Task: estimate the r²SCAN+rVV10 result for Fm-3m Au(111) on P63/m Si3N4(10-10).
Answer: shortest interatomic distance across the interface 2.20 angstrom and dipole-induced potential shift at the interface -1.46 eV

Q: What does r²SCAN+rVV10 give for P-3m1 CaO2H2(0001) on R-3m Cs2O(0001), fit 2?
A: The ideal work of separation is 0.177 J/m2, the shortest interatomic distance across the interface is 2.63 angstrom and the dipole-induced potential shift at the interface is -0.165 eV.

Task: estimate the r²SCAN+rVV10 result for a film of Au(100) on tetragonal GeO$_2$(100) (remark: this method failed a lab check: work of separation).
Answer: ideal work of separation 0.547 J/m2

Q: What does r²SCAN+rVV10 give for V(110) on C-ended Ti$_3$AlC(001)?
A: The ideal work of separation is 4.50 J/m2, the interfacial work of adhesion (bounded above by 2γ of the metal) is 4.50 J/m2, the wetting angle is 57.3 ° and the interfacial separation is 1.62 angstrom.

Q: What does r²SCAN+rVV10 give for a film of BaNb$_4$O$_6$(001) on Mo$_2$N(001)?
A: The ideal work of separation is 3.23 J/m2, the shortest interatomic distance across the interface is 2.10 angstrom and the work function of BaNb$_4$O$_6$ minus that of Mo$_2$N is -0.409 eV.

Task: estimate the r²SCAN result for Cd3GeO5 in P4/nmm.
Answer: magnetic moment per atom 0.00 Bohr magnetons per atom

Task: estimate the r²SCAN+rVV10 result for CdBaAsF in #129.
Answer: magnetic moment per atom 0.00 Bohr magnetons per atom

Task: estimate the r²SCAN+rVV10 with HSE06 band edges result for LiF(100) grown on CdF$_2$(111).
Answer: VBO (LiF relative to CdF$_2$) -0.285 eV and CBO (LiF relative to CdF$_2$) 6.34 eV

Q: What does r²SCAN+rVV10 give for a film of SrTiO$_3$(100) on NdSF(001)?
A: The ideal work of separation is 0.928 J/m2, the shortest interatomic distance across the interface is 2.62 angstrom and the dipole-induced potential shift at the interface is 0.435 eV.

Q: What does r²SCAN give for Zr4InSi4 in Immm?
A: The formation energy per atom is -0.72 eV/atom.

Task: estimate the r²SCAN result for intermetallic Y$_3$CoNi$_2$Al$_3$ in #189 (partner: Mg(0001)).
Answer: adhesion work on the Mg(0001) surface (r2SCAN meta-GGA) 1.79 J/m2

Task: estimate the r²SCAN+rVV10 result for a film of Li$_2$S(110) on ZnGeAs$_2$(110).
Answer: ideal work of separation 1.04 J/m2, shortest interatomic distance across the interface 2.43 angstrom and dipole-induced potential shift at the interface -1.40 eV

Task: estimate the r²SCAN+rVV10 result for Fm-3m Au(100) on P3m1 CuScS2(11-20) (remark: this method failed a lab check: work of separation).
Answer: ideal work of separation 1.17 J/m2

Q: What does r²SCAN+rVV10 give for P21/c Bi2O3(010) on Pcca BiGaO3(001)?
A: The ideal work of separation is 0.551 J/m2, the shortest interatomic distance across the interface is 1.86 angstrom and the dipole-induced potential shift at the interface is -0.977 eV.

Q: What does r²SCAN+rVV10 give for a film of Pt(111) on Na$_2$PtO$_2$(011)?
A: The shortest interatomic distance across the interface is 2.87 angstrom and the dipole-induced potential shift at the interface is 3.62 eV.

Q: What does r²SCAN+rVV10 with HSE06 band edges give for NaF(100) grown on AgYTe$_2$(001)?
A: The VBO (NaF relative to AgYTe$_2$) is -5.26 eV and the CBO (NaF relative to AgYTe$_2$) is 2.14 eV.

Task: estimate the r²SCAN+rVV10 with HSE06 band edges result for ilmenite-type CaSnO$_3$(10$\bar{1}$4) grown on SiGe(110).
Answer: VBO (CaSnO$_3$ relative to SiGe) -3.68 eV and CBO (CaSnO$_3$ relative to SiGe) 0.112 eV

Task: estimate the G0W0 from r²SCAN, with the vacuum from r²SCAN result for a (0001) slab of Zn$_4$Sb$_2$O$_9$ in #165.
Answer: quasiparticle ionisation energy (IE) from G_0W_0 7.83 eV and G0W0 electron affinity 4.40 eV

Task: estimate the r²SCAN with HSE06 band edges result for Na/SiGe(110).
Answer: Schottky barrier Φ$_n$ 0.829 eV and Schottky barrier Φ$_p$ 0.206 eV

Q: What does r²SCAN+rVV10 give for a film of LuMg(100) on AlN(10$\bar{1}$0), lattice match 2?
A: The shortest interatomic distance across the interface is 2.15 angstrom and the dipole-induced potential shift at the interface is -0.294 eV.

Task: estimate the r²SCAN+rVV10 result for a film of BaSnO$_3$(100) on Ba$_2$CaWO$_6$(001).
Answer: ideal work of separation 3.08 J/m2, shortest interatomic distance across the interface 1.96 angstrom and dipole-induced potential shift at the interface 1.77 eV

Q: What does r²SCAN+rVV10 give for a film of ZnTe(110) on SrMg$_2$Bi$_2$(0001)?
A: The ideal work of separation is 0.474 J/m2, the shortest interatomic distance across the interface is 2.75 angstrom and the dipole-induced potential shift at the interface is 0.844 eV.

Q: What does r²SCAN+rVV10 give for a film of NaF(100) on B$_2$O$_3$(01$\bar{1}$1)?
A: The ideal work of separation is 0.428 J/m2, the shortest interatomic distance across the interface is 1.48 angstrom and the dipole-induced potential shift at the interface is -0.977 eV.

Q: What does r²SCAN+rVV10 give for P-6m2 MoC(10-10) on P63mc AlN(10-10), fit 2?
A: The shortest interatomic distance across the interface is 1.53 angstrom and the dipole-induced potential shift at the interface is 1.42 eV.